First-principles data

- CoMn₃O₈ (R3̄m): r²SCAN+U E_hull 117 meV atom⁻¹, density 4.52 g/cm^3
- YRu₂RhC (P4/mmm): r2SCAN stiffness coefficient c11 428 GPa, stiffness coefficient c12 129 GPa, stiffness coefficient c13 130 GPa, stiffness coefficient c33 399 GPa, stiffness coefficient c44 110 GPa, stiffness coefficient c66 118 GPa
- Pu₂Ir₃Al (R3̄m): r2SCAN Pu 6d PDOS per atom integrated over occupied states 2.5, EF-referenced center of mass of the occupied Pu 6d partial DOS -3.19 eV, Pu 5f PDOS per atom integrated over occupied states 5.3, EF-referenced center of mass of the occupied Pu 5f partial DOS -1.26 eV, Ir 5d PDOS per atom integrated over occupied states 7.9, EF-referenced center of mass of the occupied Ir 5d partial DOS -2.90 eV
- Ag₂AuSiS₄ (I4̄2m): r2SCAN bare conduction-electron plasma energy Ep 2.05 eV, minimum principal-axis bare plasma energy ħω_p,min 1.24 eV, energy of the lowest-lying plasmon 16.18 eV, αs (opaque sample) 76 %, daylight transmittance of a 10 nm film 83 %, hyperbolic bandwidth 0.00 eV
- K₅H₃F₂ (C2/m): r2SCAN volume 21 Å³/atom
- AgIn4AlSe8 (P-42m): r²SCAN+rVV10 pressure derivative of the band gap 39.6 meV/GPa, calculated band gap volume deformation potential -1.33 eV, calculated volume deformation potential of the minimum direct band gap -0.85 eV, inverse volume compressibility 33.5 GPa
- AgS4 (C2/m): r²SCAN+rVV10 interband imaginary permittivity ε″ at 3 eV 3.6, interband imaginary permittivity ε″ at 5 eV 5.1
- VAu (C2/m): r2SCAN V 3d PDOS per atom integrated over occupied states 3.9, EF-referenced center of mass of the occupied V 3d partial DOS -1.82 eV, Au 5d PDOS per atom integrated over occupied states 9.7, EF-referenced center of mass of the occupied Au 5d partial DOS -5.05 eV
- KAs (P212121): HSE06 calculated lowest direct bandgap 1.37 eV, bandgap calculated with spin–orbit coupling (SOC) 1.36 eV
- GaZr2Te4 (C2/m): r²SCAN+rVV10 ⟨q_Bader⟩(Ga) 0.46 e, ⟨q_Bader⟩(Zr) 1.70 e, ⟨q_Bader⟩(Te) -0.96 e
- Ca2CrWO6 (P-1): r²SCAN+U shifted to the HSE06 gap calculated onset–gap separation (E_onset − E_gap) 0.70 eV, direct absorption onset at α = 10 μm⁻¹ 1.69 eV, α at 589 nm (direct transitions only) 0.71 per μm, ideal solar cell efficiency for a 0.5 μm thick absorber with direct absorption only 10.5 %
- Bi₅Fe₂O₁₂ (C2/m): r²SCAN+U shifted to the HSE06 gap refractive index at 589 nm nearly normal to the bc plane 2.43, refractive index (589 nm, 4° from c) 2.95, n (E ∥ b, λ = 589 nm) 3.01